3C-silicon carbide, Zr-on-C substitution, q = +2, Zr displaced from the lattice site on relaxation, similar to a vacancy–interstitial complex, without phonon–carrier scattering / PBEsol (partly with r²SCAN force constants) + T-matrix and Boltzmann transport (remark: the same calculation in r2SCAN missed its lab check on dopants that give free carriers; the defect's scattering is probably a little low; may not be converged in the phonon mesh; from a small supercell, whose images affect the defect strongly) / lattice thermal conductivity at 300 K (1e17 defects/cm³) 477 W/(m K) / lattice thermal conductivity at 300 K (1e18 defects/cm³) 440 W/(m K) / lattice thermal conductivity at 300 K (1e19 defects/cm³) 310 W/(m K) / lattice thermal conductivity at 300 K (1e20 defects/cm³) 141 W/(m K)